We ran DFT (PBEsol) on Mg2SnSiN4 in I-42m and found that its energy relative to the I-4 order is 25.52 meV/atom. We ran DFT (PBEsol) on mercury thiogallate in Fmm2 and found that its energy relative to the I-4 order is 12.41 meV/atom. We ran DFT (PBEsol) on HgIn₂Te₄ in Fmm2 and found that its energy relative to the I-4 order is -0.356 meV/atom. When CdSc₂S₄ in Aem2 is calculated with DFT (LDA), the energy relative to the I-4 order is 11.25 meV/atom. We ran AM05 on GaAl₂BN₄ in Ama2 (remark: doubtful: it includes the strain energy of another functional's geometry) and found that its energy relative to the I-4 order is 2.589 meV/atom. When MgGePb₂N₄ in Ama2 is calculated with DFT (LDA) (remark: doubtful: it includes the strain energy of another functional's geometry), the energy relative to the I-4 order is 24.36 meV/atom. When SrCaZrTiO₆ in P4̄2₁m is calculated with r²SCANh (remark: doubtful: it includes the strain energy of another functional's geometry), the energy relative to the I-4 order is 4.584 meV/atom. We ran MS2 on NaLiGa₂Te₄ in I4̄2m (remark: doubtful: it includes the strain energy of another functional's geometry) and found that its energy relative to the I-4 order is 43.57 meV/atom. When zinc thiogallate in Aem2 is calculated with PET-OMAD-S (machine-learned potential), the energy relative to the I-4 order is 14.06 meV/atom. We ran DFT (PBEsol) on Ag₂InAlSe₄ in Aem2 and found that its energy relative to the I-4 order is 33.28 meV/atom. We ran PET-OMat-S (machine-learned potential) on CdGa2Se4 in Fmm2 and found that its energy relative to the I-4 order is 14.59 meV/atom. We ran DFT (PBE) on In₂GaAlN₄ in Aem2 and found that its energy relative to the I-4 order is 8.344 meV/atom.